DFT results

We ran PET-OMAD-S (machine-learned potential) on LiSr2NaCl6 [R3] and found that its ΔH_f is -2.2 eV per atom.
We ran r²SCAN on ordered Ga0.5Al0.5Sb [I-42d] and found that its ΔH_f is -0.2 eV per atom.
We ran r²SCAN-L on antiperovskite La3AlN [Pm-3m] and found that its ΔH_f is -0.9 eV per atom.
We ran HSE06 on VNi [P4/mmm] and found that its ΔH_f is -0.1 eV per atom.
We ran r²SCAN+D3(BJ) on Mo2Nb3 [I4/mmm] and found that its ΔH_f is -0.1 eV per atom.
We ran rVV10 on SnPdTe3S [Cm] and found that its ΔH_f is -0.2 eV per atom.
When HfV2N [P4/nmm] is calculated with GGA-PBEsol, the ΔH_f is -0.9 eV per atom.
We ran GGA-PBEsol on InCo [Pm-3m] and found that its ΔH_f is 0.1 eV per atom.
When NaLi2YSb2 [P-3m1] is calculated with r²SCAN, the ΔH_f is -1.0 eV per atom.
We ran PET-OMat-S (machine-learned potential) on RhCuLaGe2 [I-4m2] and found that its ΔH_f is -0.7 eV per atom.
When Sr4SeSBr4 [C2/m] is calculated with vdW-DF3-opt2, the ΔH_f is -2.3 eV per atom.
When Cu6ZnMg2Ba3 [C2/m] is calculated with LDA, the ΔH_f is 0.0 eV per atom.
We ran PBEsol+D3 on ordered In0.2Al0.8P [I-4] and found that its ΔH_f is -0.5 eV per atom.
We ran WC on Mg2BiAsP2 [P1] (remark: doubtful: it includes the strain energy of another functional's geometry) and found that its ΔH_f is -0.3 eV per atom.
We ran r²SCAN on Sn6SiC [P3m1] and found that its ΔH_f is 0.5 eV per atom.
We ran OFR2 on NiPt2Mo [P4/mmm] and found that its ΔH_f is -0.2 eV per atom.